First-principles data

Calculations on PtCoO2 [R-3m] with r2SCAN yield an atomic volume of 10 A^3/atom.
With rev-vdW-DF2, we obtain for Ti2MnPt2CuSn2 [P-4m2] an atomic volume of 16 A^3/atom.
Calculations on Cs3ReO4 [Imm2] with PBEsol yield an atomic volume of 24 A^3/atom.
Calculations on Y2Au3Si [Pmm2] with PBEsol yield an atomic volume of 20 A^3/atom.